Calculated properties

TiAlN2 (I41/amd), Mn on Al's site, an ordered alloy
functional: optB86b-vdW on r2SCAN geometries
magnetic moment of Mn: 2.95 μB

elementary step SiH(CH3)3* → SiH(CH3)2* + CH3* on Ru(0001) at an Si precoverage of 11.8 nm⁻², 1.02 nm² cell
functional: harmonic transition-state theory on RPBE//rev-vdW-DF2
remark: the barrier may be too high, as the path starts above the reactants' lowest state; counts from the reactant's rearranged layer; the top may be too high, as its layer is in a higher form than the reactant's; may be too fast, as any rise to the separated fragments isn't counted
log10 of the reaction probability per collision from the gas (300 °C): -20.4

bilayer van der Waals heterostructure of SnS2 on GaSe in the antiparallel AbbA CbA configuration, sites lettered from the bottom, anions in capitals, strained to a common lattice
functional: rev-vdW-DF2
remark: not checked against measurements; sensitive to the choice of valence shells
energy relative to AbbA BaC stacking: -4.36 meV per unit cell
interlayer spacing between the facing atomic planes: 3.028 Å

amorphous In-Ga oxide (In:Ga = 1:5), O atom (bonded to 2 In and 1 Ga; 2.99 Å from the defect) at interstitial H (charge +1; as a hydroxyl; nearest metals Ga at 2.4 Å, Ga at 2.5 Å, In at 2.5 Å, Ga at 2.8 Å and Ga at 2.9 Å)
functional: r2SCAN
remark: such values missed their lab check; a learned potential made the glass
quadrupole coupling C_Q of ¹⁷O: 4.11 MHz
field-gradient asymmetry η: 0.88

Cl_i in amorphous InGaZnO4 generated with a cooling rate of 270 K/ps, at a site where it rests at charge -1 as a chloride ion, with Cl bonded to Zn at 2.38 Å, Zn at 2.41 Å, In at 2.67 Å, Fermi level at the conduction band minimum, against ½Cl2
functional: r2SCAN
remark: a learned potential made the glass; not checked against measurements; one site in one model; includes a lasting rearrangement of the glass
formation energy (charge -1): -0.98 eV

vanadium nitride (VN) (P-6m2), vacancy-mediated migration of Co, on N's site, paired with a vacancy of N
functional: r2SCAN
remark: this method missed its lab check; an upper bound; a lower path may be missing
activation energy of diffusion at a fixed vacancy concentration: 2.41 eV

aqueous half-reaction [TiO(H2O)5]²⁺ + H⁺ + e⁻ ⇌ [Ti(OH)(H2O)5]²⁺
functional: LC-ωPBE-D3(BJ)/SMD//B3LYP-D4 with no outer waters
remark: the same calculation in ωB97M-V/SMD missed its lab check; the method's mean absolute error on like measurements is 0.44 V
standard reduction potential vs SHE: 0.41 V

tungsten carbide (WC) (P-6m2), suspended 1.09 nm diameter [2-1-10]-oriented nanowire, 26 atoms per repeat, as W13C13
functional: PBEsol on rescaled r2SCAN geometries
remark: functionals differ widely on its moments; its moments gain little, and may vanish with more k-points
largest atomic magnetic moment: 0.06 μB
lowest atomic magnetic moment (negative if opposed to the largest): 0.00 μB
net sum of the atomic magnetic moments (per 26-atom cell): 0.13 μB

α-cristobalite SiO2(101) with 4.9 single silanols per nm², N atom (in C16H41HfN4; bonded to 2 C and Hf; N-C 1.46 Å, N-Hf 2.11 Å) of reacted Hf(NEt2)4 (turned into C16H41HfN4 (with H from the slab, on O)), coverage 0.61 per nm²
functional: r2SCAN ΔSCF on r2SCAN+rVV10 geometries
remark: not checked against measurements; other products may be lower
core-level N 1s binding-energy shift (relative to N bonded to 2 C and Hf in gaseous Hf(NEt2)4): -0.44 eV
initial-state part of the N 1s shift (relative to N bonded to 2 C and Hf in gaseous Hf(NEt2)4): 0.08 eV
final-state (screening) part of the N 1s shift (relative to N bonded to 2 C and Hf in gaseous Hf(NEt2)4): -0.52 eV

unsupported (210) nanosheet comprising 5 cationic layers of antipolar Pbca-ZrO2, indexed on a 10.1 × 5.3 × 5.1 Å cell, bare
functional: one-shot HSE06 on r2SCAN+rVV10 orbitals and geometries
remark: not checked against measurements; the k-mesh can miss a band edge
ionisation energy (face with the higher vacuum level): 6.31 eV
ionisation energy (face with the lower vacuum level): 6.20 eV
electron affinity (face with the higher vacuum level): 1.52 eV
electron affinity (face with the lower vacuum level): 1.41 eV
calculated band gap (counting any surface states): 4.79 eV

m-ZrO2 (space group P21/c) with substitutional Ga at 3.12% of cation sites and F at 1.56% of anion sites, stress-free, one quasi-random Zr31GaO63F cell
functional: r2SCAN+rVV10
monoclinic angle: 99.1 degrees
volume per cation site: 35.04 Å³

single O2 molecule on freestanding graphene with a pore formed by removing one six-carbon ring and substituting N for the 6 edge atoms
functional: r2SCAN+rVV10
remark: r2SCAN+rVV10 missed its lab check on the few such cases measured; one such state, which may not be the lowest
energy relative to the free gas (dissociated and chemisorbed): 0.101 eV

single Cr atom on freestanding 1H-WS2 monolayer with two adjacent S column vacancies (four S atoms missing)
functional: RPBE on r2SCAN+rVV10 geometries
remark: the same calculation in r2SCAN+rVV10 missed its lab check; a lower path may be missing
energy relative to the free atom (at the transition state for passing through): -0.09 eV
energy relative to an adatom on the pristine sheet (at the transition state for passing through): 0.45 eV

diamond cubic silicon, Nb at a substitutional site (Nb_Si), net spin 1 μB at charge 0 and 2 μB at charge -1
functional: r2SCAN + one-dimensional multiphonon theory with HSE06 coupling
remark: other routes probably dominate; such values missed their lab check badly, and real capture can be far faster
direct multiphonon capture cross-section at 300 K (electron capture at charge 0): 5.9e-23 cm²

initially bare Mo(100), after adsorbing 15.2 Cl per nm², 0.79 nm² cell
functional: r2SCAN+rVV10
remark: a rebuilt layer, which a real surface needn't reach; r2SCAN+rVV10's magnetism here may be an artefact
mean Bader charge (added Cl bonded to 4 Mo): -0.59 e
mean Cl-Mo bond length (added Cl bonded to 4 Mo): 2.628 Å

AlH2(EtCp) adsorbed on Al/Ir-terminated IrAl(110)
functional: rev-vdW-DF2
remark: a bond is so stretched that an adsorbate may be little more than its pieces; a pose with a barely broken bond is lower; some starts fell apart, so it may be short-lived
zero-point energy change on adsorption: 0 eV
net Bader charge on the adsorbate: 0.68 e
work function change on adsorption (one adsorbate per 1.02 nm²): -0.79 eV
highest harmonic wavenumber of the adsorbate: 3102 cm-1